Simulation summary

1. amorphous In-Zn mixed oxide with a molar In-to-Zn ratio of 5:1, In atom (with a share of the trapped electrons; neighbours O at 2.09, 2.12, 2.18 and 2.25 Å; nearest metal In at 2.94 Å; 1.93 Å from the defect) at an O vacancy with one H 2.8 Å away (charge -1; as H on metal; the missing O was bonded to 3 In; the metals nearest to the vacant site are In at 1.5 Å, In at 1.9 Å, In at 2.3 Å, In at 2.8 Å and In at 3.4 Å): LAK ΔSCF on r²SCAN geometries (remark: not checked against measurements; a learned potential made the glass; metals trap two of the electrons, and in HSE06 such forms are almost never as stable as charge +1; without the cell's charged background, about 0.2 eV higher per unit of positive charge) In 3d binding energy relative to the average for indium in the defect-free film -0.26 eV
2. Br/Si(001)-(2×1), neutral Pb atom on Si's site, 2.36 nm² cell: HSE06-D3(BJ)//r²SCAN+rVV10 (remark: r2SCAN+rVV10 missed its lab check) energy of the atom in the outermost layer relative to the ninth layer -0.18 eV, energy of the atom in the second layer relative to the ninth layer -0.16 eV, energy change on moving the atom from the ninth to the third layer, between dimer rows -0.25 eV, segregation energy from layer 9 to layer 3 (beneath a dimer row), negative if favorable 0.08 eV, segregation energy from the ninth to the fourth atomic layer (between the dimer rows), negative if favourable -0.23 eV, ΔE(9→4) under a dimer row, negative when favorable 0.17 eV